compound, space group, case, functional, remark, result
bare Ru(0001), -, "Cl atom (in Cl4Ta; bonded to Ta, and to Ru of the surface; one of 3 alike) of the adsorbed product of the step TaCl5 → TaCl4* + Cl*, coverage 0.99 per nm²", PBEsol ΔSCF on r2SCAN+rVV10 geometries, "its lab check passed, but had no case like this; the product may have lower forms", "EB(Cl 2p3/2) (EF = 0, calibrated to one experimental line) 198.88 eV"
gas-phase dissociative electron attachment e⁻ + GaMe(OSiH3) → Ga(OSiH3)⁻ + CH3, -, -, r2SCAN-D4//ωB97X-D3(BJ), not checked against measurements, 0 K thermochemical limit for the reaction 0.66 eV
diamond cubic elemental silicon, "Fd-3m, #227", "B interstitial, M_tot = 0 μ_B at q = +1, M_tot = 1 μ_B at q = 0", HSE06, "one charge is never the lowest (negative U); the carrier changes its orbital on the way; such barriers missed their lab check, and real ones can be far lower", "classical hole trapping barrier from configuration-coordinate potential energy curves, defect charge 0 before capture 0.14 eV"
CH₃C(C)OH* dissociation to CH₂C(C)OH* + H* at the (111) surface of copper, -, -, rev-vdW-DF2, not checked against measurements, energy of reaction with all species adsorbed separately 1.07 eV
*CH₃CH → *CH₂CH + *H on the Al/Rh-terminated RhAl(110) facet, -, -, r2SCAN+rVV10//rev-vdW-DF2, not checked against measurements, energy of reaction with all species adsorbed separately -0.44 eV
ZnSe (zinc(II) selenide), "F-43m, #216", "non-dissociated 60° dislocation, dislocation with b = 1/2⟨110⟩ lying along ⟨110⟩ in the (111) slip plane, lowest-lying core structure located, periodic dipole model, 19 Å between cores", HSE06 on r2SCAN geometries, "this method missed its lab check; the cell has little or no gap, so it may not be converged", "highest occupied level relative to the bulk VBM, over both cores (bulk band gap 2.42 eV) 0.47 eV; E_LUMO − E_VBM(bulk), lowest over both cores (bulk Eg = 2.42 eV) 0.55 eV"
"amorphous mixed oxide of indium, gallium and zinc in the atomic proportions 1:1:4", -, "O atom (bonded to 2 In and 1 Zn at 1.94 to 2.13 Å), quenched sample no. 4, free of defects", r2SCAN, such values missed their lab check; a learned potential made the glass, ¹⁷O QCC (C_Q) 4.57 MHz; asymmetry parameter η of the electric field gradient tensor 0.14
AlMe adsorbed on α-cristobalite SiO2(101) with 4.9 single silanols per nm², -, "not dissociated, surface concentration 0.61E14 cm-2", r2SCAN+rVV10, -, "min. d(Al–O), adsorbate Al to surface O 2.23 Å; largest Δd(Al-C) on adsorption 0.019 Å; largest Δd(C-H) on adsorption 0.003 Å"
zinc-blende aluminium arsenide, -, "In substituting for Al, chemical potentials referenced to the elemental phases", r2SCAN with HSE06 band edges, not checked against measurements, "formation energy (EF = Eg/2) 0.59 eV; energetically most favorable charge state, Fermi level halfway between VBM and CBM 0.00 e"
single gas-phase pair of neutral Se and Ba atoms, -, "lowest-lying state found, central collision (b = 0), energy in the centre-of-mass frame", scalar-relativistic r2SCAN, not checked against measurements, minimum internuclear distance at a collision energy of 1 eV 2.004 Å; minimum internuclear distance at a collision energy of 3 eV 1.931 Å; minimum internuclear distance at a collision energy of 10 eV 1.766 Å; minimum internuclear distance at a collision energy of 30 eV 1.527 Å; minimum internuclear distance at a collision energy of 100 eV 1.218 Å; minimum internuclear distance at a collision energy of 300 eV 0.936 Å
one Ag atom filling a single Co vacancy 4.1 Å beneath the Al/Co-terminated (110) facet of CoAl, -, -, RPBE on rescaled rev-vdW-DF2 geometries, the same calculation in rev-vdW-DF2 missed its lab check on pure metals, "Ag-for-Co substitutional energy E_subst (reference states: pure solid Ag, pure ferromagnetic solid Co) 1.96 eV"
Re₂LaSi₂, "Imma, #74", r2SCAN-optimized geometry with lattice parameters a < b < c, LAK + Boltzmann transport with a constant relaxation time, the same calculation in r2SCAN missed its lab check on Hall coefficients for a constant mean free path; a component's sign depends on the scattering that is assumed; so anisotropic that a polycrystal's value can lie far from the mean, "ordinary Hall coefficient for B ∥ a and ωcτ ≪ 1 at 295 K (RH < 0 for electrons) -5.69 ×10⁻¹⁰ m³/C; ordinary low-field Hall coefficient RH for B ∥ b at 295 K (negative for electrons) -1.80 ×10⁻¹⁰ m³/C; initial slope dρ_H/dB of the ordinary Hall resistivity at 295 K for B ∥ c (negative if electron-like) 1.92 ×10⁻¹⁰ m³/C; ordinary ⟨RH⟩ (295 K, B → 0, orientation average) -1.85 ×10⁻¹⁰ m³/C"
amorphous InGaZnO4 of low density (5.53 g/cm³), -, "O atom (bonded to 1 Ga and 2 Zn; 3.39 Å from the defect) at interstitial H (charge -1; as a hydroxyl; nearest metals In at 2.5 Å, Ga at 2.5 Å, Ga at 2.6 Å, Zn at 2.6 Å and In at 3.1 Å)", r2SCAN, "such values missed their lab check; a learned potential made the glass; metals trap two of the electrons, and in HSE06 such forms are almost never as stable as charge +1; includes a lasting rearrangement of the glass", ¹⁷O QCC (C_Q) 5.99 MHz; asymmetry parameter η of the electric field gradient tensor 0.03
hydroxylated monoclinic ZrO₂(-111) with 4.5 bridging OH/nm², -, "reaction O-H* + AlMe2Cl → O-AlMeCl* + CH4 (first ligand exchange), surface supercell of 1.33 nm²", r2SCAN+rVV10, -, "ZPE correction to the activation barrier, relative to the adsorbed state -0.12 eV; change in the transition-state energy on including ZPE, versus separated reactants -0.05 eV; zero-point energy correction to the adsorption energy before reaction 0.07 eV; ΔZPE of reaction (separated reactants → separated products) 0.02 eV"
gas-phase reaction GeHEt3 → GeHEt2 + Et, -, -, ωB97M-V//PBE0-D3(BJ), -, "ΔH_diss(298 K) of the bond 315.4 kJ mol⁻¹; ΔG (298 K, 1 bar) 255 kJ mol⁻¹; ΔG (500 K, 1 bar) 213 kJ mol⁻¹; ΔG (700 K, 1 bar) 171 kJ mol⁻¹"
the gas-phase reaction MoO2Br2 + HOSiH2OSiH2OH → MoO(OSiH2OSiH2OH)(OH)Br2, -, second reactant: a molecular model of a pair of neighbouring silanols; surface modeled: silica, PBE0-D3(BJ)//ωB97X-D3(BJ), "not checked against measurements; a proton relay through the neighboring OH wasn't searched, and can be far lower; another of the model's groups binds in the highest saddle, which may lie too low", activation enthalpy at 298 K relative to the separated reactants on the singlet surface 29.7 kJ mol⁻¹
loss of H⁺ from the neutral complex [NbO(C₆H₅O₂)(OH)₂(H₂O)] to give [NbO(C₆H₄O₂)(OH)₂(H₂O)]⁻ in water, -, "ligand, in any protonation state: catecholate", r2SCAN-D4/SMD//B3LYP-D4 with no outer waters and a literature proton hydration energy, the same calculation in ωB97M-V/SMD missed its lab check; the method's mean absolute error on like measurements is 4.0 log units, pK_a at 25 °C -0.3
"thermal ALD of Al3Ti on Al-terminated Al3Ti(110) from Ti(CH3)2Cp2, then Al(C2H5)3", -, "doses: 10 Pa for 2 s then 100 Pa for 10 s, with 5 s purges", a mean-field microkinetic model on r2SCAN+rVV10//rev-vdW-DF2 (worse than guessing on published processes), "this model missed its lab check; the model has no sink for the precursor's carbon, so any that stays limits growth; saturation is unsure, as dense layers rebuild the surface; no growth of Al3Ti, with solid TiC favoured; that may be false, as this functional puts deposition too far uphill", net Al gain per ALD cycle at a substrate temperature of 100 °C 0.00 atoms/nm²; net Ti gain per ALD cycle at a substrate temperature of 100 °C 0.00 atoms/nm²; net Al gain per ALD cycle at a substrate temperature of 200 °C 0.00 atoms/nm²; net Ti gain per ALD cycle at a substrate temperature of 200 °C 0.00 atoms/nm²; net Al gain per ALD cycle at a substrate temperature of 300 °C 0.00 atoms/nm²; net Ti gain per ALD cycle at a substrate temperature of 300 °C 0.00 atoms/nm²
tungsten aluminium boride MAB phase, -, "structure optimized with r2SCAN, axes chosen so that b > a > c", PBEsol, -, "resistivity–mean free path product for transport along a, constant-λ approximation 13.8 ×10⁻¹⁶ Ω m²; b-axis ρ₀λ figure of merit in the constant-mean-free-path approximation 50.6 ×10⁻¹⁶ Ω m²; resistivity–mean free path product for transport along c, constant-λ approximation 23.1 ×10⁻¹⁶ Ω m²; resistivity × mean free path (constant MFP, based on direction-averaged conductivity) 22.1 ×10⁻¹⁶ Ω m²"
"amorphous mixed oxide of indium, gallium and zinc in the atomic proportions 4:1:1", -, "O atom (bonded to 3 In and 1 Zn; 3.67 Å from the defect) at interstitial H (charge +1; as a hydroxyl; nearest metals In at 2.7 Å, In at 2.8 Å, In at 2.9 Å, In at 3.0 Å and In at 3.1 Å)", HSE06 on r2SCAN geometries, such values missed their lab check; a learned potential made the glass; includes a lasting rearrangement of the glass, ¹⁷O QCC (C_Q) -1.94 MHz
substitutional N on the O site in amorphous Ga-Zn-O (Ga:Zn = 1:1), -, "O site originally coordinated by Ga (1.91 Å) and three Zn (1.98, 2.00, 2.02 Å), EF at the CBM, referenced to ½N₂ and ½O₂", HSE06, "a learned potential made the glass; not checked against measurements, and a related check on crystals missed; one site in one model", formation energy of the defect in the +1 charge state 5.60 eV; formation energy of the defect in the -1 charge state 3.82 eV
process WO₂F₂(g) + e⁻ → WOF₂(g) + O⁺(g) + 2e⁻, -, -, ωB97M-V//ωB97X-D3(BJ), not checked against measurements, 0 K thermochemical limit for the reaction 20.64 eV
gas-phase reaction BHMe2 → BMe2 + H, -, -, a collision-limit estimate on PBE0-D3(BJ), not checked against measurements, upper limit of log10 k∞ (k∞ in s⁻¹) at 200 °C -29.0; upper limit of log10 k∞ (k∞ in s⁻¹) at 300 °C -21.0; upper limit of log10 k∞ (k∞ in s⁻¹) at 400 °C -15.3
LaPt2B, P6222, r2SCAN structure, r2SCAN with spin–orbit coupling, -, "resistivity–mean free path product for transport along a, constant-λ approximation 39.8 ×10⁻¹⁶ Ω m²; resistivity–mean free path product for transport along c, constant-λ approximation 25.5 ×10⁻¹⁶ Ω m²; resistivity × mean free path (constant MFP, based on direction-averaged conductivity) 33.5 ×10⁻¹⁶ Ω m²"